DFT results

With r2SCAN+rVV10 with HSE06 band edges, we obtain for a lithium substitutional on molybdenum in 2H-molybdenum(IV) telluride (remark: such peaks were too low in GaN) an emission peak if radiative (electron capture at charge 0) of 0.64 eV.

Calculations on a pair made of a nitrogen-on-boron antisite and a magnesium substitutional on boron in h-boron nitride (at the measured lattice, charge +2, spin 1/2, about C1 symmetry, nucleus: N with 2 B at 1.43 Å and 1 Mg at 1.97 Å, with the most spin) with HSE yield a net p spin on the atom (in its PAW sphere) of 0.452 electrons.